Computed values

When P2 on Ru(0001) is calculated with RPBE//rev-vdW-DF2 (remark: the same calculation in rev-vdW-DF2 missed its lab check; a pose with a barely broken bond is lower; some starts fell apart, so it may be short-lived), the reaction energy of formation from gaseous PH₃ and gaseous H₂ is -2.76 eV. We ran DFT (r2SCAN) on a Ga atom (bonded to 4 O; to 5 O without the defect; 2.33 Å from the defect) at an O vacancy (charge 0; the missing O was bonded to 1 Ga and 3 Zn; nearest metals Zn at 1.3 Å, Zn at 1.6 Å, Zn at 1.8 Å, Ga at 2.3 Å and Zn at 3.3 Å) in amorphous gallium-zinc oxide (1:5 Ga:Zn) (remark: such values missed their lab check; a learned potential made the glass; the sign means little, as η is near 1) and found that its ⁷¹Ga C_Q is 11.1 MHz and its ηQ is 0.95.